Computed values

With rev-vdW-DF2, we obtain for the band of the Mo-O stretch of O bonded to Mo and Si (mixed with the Si-O stretch of O bonded to Mo and Si; one mode per cell) at the reacting site before the step O-MoCl4* + N2H4 → O-MoCl3(NHNH2)* + HCl (earlier: MoCl5 binds at O-H and loses Cl as HCl) on OH-terminated α-cristobalite SiO₂(101) with 4.9 single Si-OH groups per nm² (1.6 nm² cell) (remark: such values missed their lab check in r2SCAN+rVV10) a vibrational frequency in the harmonic approximation of 928 cm⁻¹.